DFT results

With harmonic transition-state theory on rev-vdW-DF2, we obtain for the reaction Mo((CH3)3CN)2(N(CH3)2)2* → Mo(CH3C(CH2)(CH3)N)((CH3)3CN)(N(CH3)2)2* + H* on Mo(110) precovered with 4.6 CO per nm² (1.75 nm² cell) (remark: this method missed its lab check on clean surfaces' barriers; any barrier to entering the layer is left out; may be too fast, as any rise to the separated fragments isn't counted) a base-10 logarithm of the reaction probability per incident gas molecule at 300 °C, if not blocked by the layer of 0.0.